Computed values

Y2Co2In (space group P4/mbm) by GGA-PBEsol => Debye temperature (elastic) 298.0 K
orthorhombic Sc-Hf-Ru-Ir compound ScHfRuIr (space group Imm2) by GGA-PBEsol => Debye temperature (elastic) 352.4 K
trigonal Ba-La-Co compound BaLa2Co (space group P-3m1) by GGA-PBEsol => Debye temperature (elastic) 133.6 K
monoclinic TiNbCN (space group C2/m) by GGA-PBEsol => Debye temperature (elastic) 821.1 K
orthorhombic Hf-Ru-Al compound Hf3Ru4Al (space group Pmmm) by r²SCAN => Debye temperature (elastic) 380.7 K
NiPd7B4 (space group Cm) by MACE-MPA-0 (machine-learned potential) => Debye temperature (elastic) 331.4 K
orthorhombic magnesium platinum sulfide (Mg2PtS4) (space group Imma) by MACE-MPA-0 (machine-learned potential) => Debye temperature (elastic) 271.1 K
monoclinic Mg2SiGeO6 (space group Cm) by rigid-ion Morse (force field) (remark: doubtful: it relaxed to a cell whose proportions differ from the given one's by over 8%) => Debye temperature (elastic) 611.2 K
monoclinic Y-Pt-Ni compound Y3Pt2Ni (space group P21/m) by GGA-PBEsol => Debye temperature (elastic) 221.5 K
tetragonal Ta-Mo-Mn compound Ta2MoMn (space group P4/mmm) by GGA-PBEsol => Debye temperature (elastic) 347.5 K
CaCdV2O7 (space group C2) by r²SCAN => Debye temperature (elastic) 385.5 K
CdZn2STe2 (space group P3m1) by GGA-PBEsol => Debye temperature (elastic) 222.9 K